DFT results

| crystal | symmetry | system | theory | remark | result |
|---|---|---|---|---|---|
| 2H-WS2 | P63/mmc | Ta on W's site | DD-RSH-CAM | - | minimum Ta–S interatomic distance in charge state 0 2.42 Å; tantalum displacement from the lattice site in the 0 charge state 0.01 Å; minimum Ta–S interatomic distance in charge state -1 2.43 Å; tantalum displacement from the lattice site in the -1 charge state 0.02 Å |
| tantalum substituting for molybdenum in a free-standing 2H Janus MoSSe single layer | - | - | HSE06 | such sites, shapes and spins missed their lab check | d$_{NN}$(Ta–S), q = +1 2.42 Å; Bader net charge on tantalum in charge state +1 1.82 e; total magnetic moment (spin only) in charge state 0 1 μB; d$_{NN}$(Ta–S), q = 0 2.40 Å; Bader net charge on tantalum in charge state 0 1.80 e; total magnetic moment (spin only) in charge state -1 0.0 μB |
| tantalum substituting for tungsten in a free-standing 2H Janus WSSe single layer | - | - | HSE06 | such sites, shapes and spins missed their lab check | d$_{NN}$(Ta–S), q = -1 2.44 Å; Bader net charge on tantalum in charge state -1 1.75 e |
| zinc-blende CdS | F-43m | Ta$_{\mathrm{i}}$ defect | r2SCAN | this charge state isn't settled | minimum Ta–S interatomic distance in charge state +3 2.29 Å |